{"formula": "Zr4CuAs", "sg": "P4/mcc", "case": "Li substituting for Cu, 1 in 4", "xc": "GAM", "remark": "doubtful: it includes the strain energy of another functional's geometry", "ΔE_sub [eV]": 1.08}
{"formula": "Ni2Si", "sg": "P-62m", "case": "(10-10) surface, 11.1 Å film", "xc": "DFT (PBEsol)", "density of states within about 0.2 eV of the Fermi energy [states/eV per atom]": 0.576}
{"formula": "tetragonal NbPt9Zn2", "sg": "#123", "case": "neutral V_Pt defect (site 4 of 4), 24-atom host supercell, chemical potentials taken from the elemental phases", "xc": "DFT (r2SCAN)", "E_form [eV]": 1.68}
{"formula": "monoclinic NbMoWPt2Si6", "sg": "#8", "xc": "DFT (r2SCAN)", "speed of sound (shear waves, polycrystal) [km/s]": 2.749, "Debye temperature from elastic constants [K]": 376.9}